We ran r²SCAN+rVV10 shifted to the HSE06 gap on Ba2MnPuS5 (Cmc2_1) and found that its refractive index at 589 nm (along a) is 2.60, its refractive index at 589 nm (along b) is 2.46 and its refractive index at 589 nm (along c) is 2.28.